Computed values

According to r2SCAN, ErPdGe (Imm2) has a mean Bader charge (Er) of 1.65 e, a mean Bader charge (Pd) of -1.02 e and a mean Bader charge (Ge) of -0.64 e.